1. SnZrF6, sheet, -1% biaxial strain in its plane: GGA-PBE conduction band minimum below the vacuum level 2.02 eV
2. SnGeSeTe, atomically thin sheet, +1% uniaxial strain along the shortest lattice vector: LDA (remark: doubtful) conduction band minimum below the vacuum level 4.34 eV